Ba2Au2GaSn in Pmc21, superlattice with 1/1 periodicity
functional: DFT-PBEsol
density of states within about 0.4 eV of the Fermi level: 0.594 states/eV per atom

SrNiCuAu in Pc, superlattice with 2/2 periodicity
functional: PET-OMat-S (machine-learned potential)
shear modulus (Hill average): 22.83 GPa
Young's modulus (Hill average): 60.46 GPa
Poisson's ratio (Hill average): 0.324
longitudinal speed of sound in a polycrystal: 3.325 km/s
transverse speed of sound in a polycrystal: 1.696 km/s
elastic Debye temperature: 204.2 K